## MgZnO2 (Cm), at 3 GPa
PBE+D3(BJ) results
hole eff. mass (directional harmonic avg.): 0.883 m_e

## rhombohedral Ga2Al3P4As (No. 160)
DFT-PBEsol results
hole eff. mass (directional harmonic avg.): 0.307 m_e